compound & space group & case & method & average binding energy of interstitial Cu [eV] & volumetric swelling on copper uptake [%] & calculated energy gap E$_{g}$ of the copper-filled host [eV] \\
\hline
La$_{5}$Al$_{3}$Ti$_{3}$O$_{18}$ & #2 & element: Cu & hybrid DFT (HSE06) & -2.32 & 1.1 & 0.47 \\